Computed values

Cs<sub>2</sub>K<sub>2</sub>OBr<sub>2</sub> in I4/mmm, tetragonal by r2SCAN+rVV10 => hole mass (in the ab plane) 1.5 m_e
M-type LuTaO4 in C2/c by r2SCAN => hole mass (at 23° from the normal to the bc plane) 1.2 m_e, hole mass (at 23° from c) 3.6 m_e, hole mass (along b) 6.2 m_e
In<sub>3</sub>Al<sub>13</sub>S<sub>21</sub> in Cm, monoclinic by r2SCAN => hole mass (along c) 1.9 m_e, hole mass (normal to the bc plane) 13 m_e, hole mass (along b) 15 m_e
V2Sb(PO4)3 in C2/c by r2SCAN+U => hole mass (along b) 6.0 m_e, hole mass (at 7° from c) 7.3 m_e, hole mass (at 7° from the normal to the bc plane) 21 m_e
Na<sub>2</sub>InAcF<sub>8</sub> in P2/m, monoclinic by r2SCAN => hole mass (along c) 2.1 m_e
CsBeAuS2 in Cmme by r2SCAN+rVV10 => hole mass (along a) 0.10 m_e, hole mass (along c) 0.86 m_e, hole mass (along b) 50 m_e
Sr<sub>2</sub>SnS<sub>4</sub> in P2<sub>1</sub>/c, monoclinic by r2SCAN+rVV10 => hole mass (at 6° from c) 5.5 m_e, hole mass (along b) 7.2 m_e, hole mass (at 6° from the normal to the bc plane) 30 m_e
Na<sub>2</sub>(H<sub>2</sub>SeO<sub>3</sub>)(SeO<sub>4</sub>)·H<sub>2</sub>O in Cmc2<sub>1</sub>, orthorhombic by r2SCAN => hole mass (along c) 2.9 m_e, hole mass (along b) 4.2 m_e, hole mass (along a) 5.7 m_e